DFT results

Calculations on a free-standing 0.87 nm thick (110) film of Ru2Al3 (space group I4/mmm) (4 atomic layers) with PBEsol on rescaled r²SCAN geometries (remark: not checked against measurements) yield an energy per atom relative to the bulk crystal at 0 K of 0.439 eV per atom and a surface excess energy based on nominal area at 0 K of 2.27 J m⁻². With RPBE on rescaled r²SCAN geometries, we obtain for a freestanding (110) thin film (t = 1.83 nm) of Al1 Ti1 (space group No. 123) (hkl in the 4-atom cell basis, number of atomic layers = 13, both surfaces terminated by Al) (remark: not checked against measurements) a per-atom excess energy E_exc vs. bulk (0 K, extra atoms vs. Al metal) of 0.129 eV per atom and a nominal-area surface energy γ (0 K, excess atoms at the chemical potential of bulk Al metal) of 1.15 J m⁻². With r²SCAN, we obtain for a suspended 1.36 nm diameter [010]-oriented nanowire of Pd1 Si1 (space group No. 62) (34 atoms/cell, cell formula Pd17Si17) (remark: not checked against measurements) an energy per atom relative to the bulk crystal at 0 K of 0.452 eV per atom and a surface excess energy based on nominal area at 0 K of 1.67 J m⁻². With RPBE on rescaled r²SCAN geometries, we obtain for a free-standing 1.88 nm thick (112) film of Al3Hf (space group I4/mmm) (D022 structure, 8 atomic layers) (remark: not checked against measurements) an energy per atom relative to the bulk crystal at 0 K of 0.162 eV per atom and a surface excess energy based on nominal area at 0 K of 1.40 J m⁻².